First-principles data

WC-type TaN, (10-10) biaxial strain, ε = +1.5% by PET-MAD-S 1.6 (machine-learned potential) -> lowest q = 0 optical phonon frequency ν_opt (minus sign if imaginary) 455.2 1/cm
Ti2NiB2 [#65] by HSE06 -> lowest q = 0 optical phonon frequency ν_opt (minus sign if imaginary) 201.5 1/cm
Ti2CrN [#166] by r2SCAN -> lowest q = 0 optical phonon frequency ν_opt (minus sign if imaginary) 108.3 1/cm
stannite Cu2CdSnS4 [#121], under an applied pressure of 6 GPa by LDA -> lowest q = 0 optical phonon frequency ν_opt (minus sign if imaginary) 46.00 1/cm
Ba3CoO6 [C2/m] by MACE-MPA-0 (machine-learned potential) -> lowest q = 0 optical phonon frequency ν_opt (minus sign if imaginary) 69.18 1/cm
MgCdZnTe3 [#1] by MACE-MPA-0+D3(BJ) (machine-learned potential) -> lowest q = 0 optical phonon frequency ν_opt (minus sign if imaginary) 29.11 1/cm
Y3Al4Ge2 [#189] by PBEsol -> lowest q = 0 optical phonon frequency ν_opt (minus sign if imaginary) 114.2 1/cm, ρab (phonon-limited, 300 K) 120.3 micro-ohm cm, e-ph resistivity at 300 K (I ∥ c) 53.60 micro-ohm cm, EPC constant λ 0.430, electron MFP at 300 K 4.048 nm
CdLa3O [#221], -1% strain applied along the [110] axis by HSE12s -> lowest q = 0 optical phonon frequency ν_opt (minus sign if imaginary) 75.53 1/cm
gahnite (ZnAl2O4), ε = -2.25% along [110], all other strain components zero by PET-OMAD-S (machine-learned potential) -> lowest q = 0 optical phonon frequency ν_opt (minus sign if imaginary) 181.8 1/cm
InGa6As5Sb2 [#44], under an applied pressure of 3 GPa by PBEsol -> lowest q = 0 optical phonon frequency ν_opt (minus sign if imaginary) 24.21 1/cm
ZrCl4 [#121], under an applied pressure of 2 GPa by HSE06+D3 -> lowest q = 0 optical phonon frequency ν_opt (minus sign if imaginary) 82.25 1/cm
Zr2PtS6 [#164], +1% strain applied along the [1-100] axis by r²SCAN+D3(BJ) -> lowest q = 0 optical phonon frequency ν_opt (minus sign if imaginary) 26.89 1/cm